ditungsten nitride in I4_1/amd, Ni in an interstitial position (Ni_i) | optB86b-vdW on r2SCAN geometries (remark: not checked against measurements; the host's order may not be its lowest; a lower, disordered structure isn't counted) | solution energy of Ni relative to bulk Ni 2.84 eV